vdW-DF-cx run on B2Al4P5As in P3m1, trigonal, (0001)-plane biaxial strain: -0.75% finished: calculated smallest direct gap = 0.810 eV
r²SCAN run on Mg3CdO4 in Pmmm, orthorhombic, +1.5% strain applied along the [100] axis finished: calculated smallest direct gap = 3.460 eV
HLE17 run on MgSnO2 in I4mm finished: calculated smallest direct gap = 2.962 eV
r²SCAN+rVV10 run on β-ZrMo2O8, -2.25% strain applied along the [001] axis finished: calculated smallest direct gap = 3.454 eV